Simulation summary

RbErCdBr6 [P-31c] | r2SCAN+rVV10 | electron effective mass in the ab plane 0.60 mₑ | electron m* (∥ c) 3.6 mₑ
Cd2Br3F [C2/m] | r2SCAN+rVV10 | m_e* at 10° from the ab-plane normal 0.38 mₑ | electron effective mass perpendicular to that direction 0.36 mₑ
Na5CuO2(CO3) [Pmm2] | DFT (r2SCAN) | electron effective mass m_e* along the b direction 0.56 mₑ | electron mass parallel to the a-axis 0.86 mₑ | electron m* (∥ c) 0.99 mₑ
C23H30O9 [P1] | r2SCAN+rVV10 | electron mass parallel to the a-axis 19 mₑ
C24H16Cd2N14O6 [P-1] | r2SCAN+rVV10 | m_e* (5° from [001]) 6.5 mₑ | m_e* at 7° from a 16 mₑ
Ba3TeS2 [P-3m1] | r2SCAN+rVV10 | electron effective mass in the ab plane 0.42 mₑ | electron m* (∥ c) 0.45 mₑ
Ga2TeSe2 [Cc] | r2SCAN+rVV10 | m_e* at 3° from the ab-plane normal 0.10 mₑ | m_e* at 3° from a 0.19 mₑ | electron effective mass m_e* along the b direction 0.21 mₑ
C12H17N4O6P [Pmn21] | r2SCAN+rVV10 | electron m* (∥ c) 1.6 mₑ | electron effective mass m_e* along the b direction 3.3 mₑ
CeMoF6 [P312] | r2SCAN+U | electron m* (∥ c) 19 mₑ
RbK2AcF6 [C2/m] | DFT (r2SCAN) | m_e* (13° from [001]) 0.60 mₑ | electron effective mass perpendicular to that direction 0.58 mₑ
Cs2KMn2Br7 [I4/mmm] | r2SCAN+U+rVV10 | electron effective mass in the ab plane 0.33 mₑ | electron m* (∥ c) 1.1 mₑ
K3GdP2 [Ibam] | r2SCAN+rVV10 | electron m* (∥ c) 0.39 mₑ | electron mass parallel to the a-axis 0.50 mₑ | electron effective mass m_e* along the b direction 0.54 mₑ